DFT results

[one-shot HSE06 on r²SCAN+rVV10 orbitals and geometries] unsupported 6-cation-layer ZrO2 (010) slab cleaved from the monoclinic P21/c phase, with 2 NH3 taken up on each face per 27 Å² cell (remark: not checked against measurements; sensitive to the arrangement of H; the k-mesh can miss a band edge): mean IE of the two faces = 5.33 eV, mean of the top- and bottom-surface EAs = 0.61 eV, computed energy gap (counting any surface states) = 4.7 eV